First-principles data

Formula  Space group  Theory  Energy separation between the two highest valence bands [eV]
K2SnF6  P42/mnm  DFT-r2SCAN  0.00
TlNbO4  P2/c  DFT-r2SCAN  0.01
Ca3P6O6N8  P-3, #147  DFT-r2SCAN  0.80
BaGePoO6  P-6c2, #188  DFT-r2SCAN  0.08
PtI2Cl2  Cmmm, #65  r²SCAN+rVV10  0.64
CsAgP2O6  P21/c, #14  DFT-r2SCAN  0.00
K2GaCl4F  P4/mmm, #123  r²SCAN+rVV10  0.32
Na2ScInSi4O12  C2, #5  DFT-r2SCAN  0.04
Sr2Co(CO3)F5  P21/c, #14  r²SCAN+U  0.00
NaIn(BF4)2  P-3, #147  DFT-r2SCAN  2.47
La2NBr2F  Ibam, #72  DFT-r2SCAN  0.00
Rb2ScGaBr6  R-3, #148  r²SCAN+rVV10  1.14
Rb2AsCl5  I4mm  r²SCAN+rVV10  0.82
Hf2N2S  P-3m1  DFT-r2SCAN  0.89
KNaLaNbO5  P4/nmm, #129  DFT-r2SCAN  0.00
Rb2TiMoN4  I-4, #82  DFT-r2SCAN  0.00
LiCaAlH6  P-31c, #163  DFT-r2SCAN  0.72
LiAcO(TeO3)  P21/m, #11  DFT-r2SCAN  0.00
La6MgGe2Se14  P3, #143  r²SCAN+rVV10  0.08
RuSeS  P213, #198  DFT-r2SCAN  0.00
Ca4BiNSe  Cmcm, #63  r²SCAN+rVV10  0.00
sodium orthostannate  Cmcm, #63  DFT-r2SCAN  0.03
CsSb2  C2/m  r²SCAN+rVV10  0.72
double perovskite Sr2CoNbO6  Fm-3m, #225  r²SCAN+U  0.00
iodosyl trifluoride  P212121, #19  r²SCAN+rVV10  0.02
Zn2HfF8  C2/m  DFT-r2SCAN  0.00
C12H18N4O  P-1, #2  r²SCAN+rVV10  0.00
Tl3AsS3  R3m, #160  r²SCAN+rVV10  0.00
cesium chromate  Pnma, #62  DFT-r2SCAN  0.00
C8H9NS  P21/c, #14  r²SCAN+rVV10  0.00
C22H19NOSe  P1, #1  r²SCAN+rVV10  0.44
Li2Ti2CoIrGe2  P-4m2  DFT-r2SCAN  0.05